Calculated properties

Q: What does r²SCAN give for the (001) face of Mo6 Nb2 W1 (space group C2/m) (9.8 Å thick film)?
A: The work function φ is 3.65 eV.

Task: estimate the r²SCAN+rVV10 result for a neutral Mg-on-Pd antisite in Ga1 Mg1 Pd2 (space group P4/mmm) (vs. pure elements, 32 atoms/cell).
Answer: formation energy 1.30 eV

Task: estimate the WC result for the (11-20) face of Ga1 In2 P1 Sb2 (space group P3m1) (6.5 Å thick film).
Answer: electron affinity (EA) 4.41 eV

Q: What does PET-OMat-S (machine-learned potential) give for Fe4 P4 Ta3 V1 (space group Pm)?
A: The compression modulus is 252 GPa.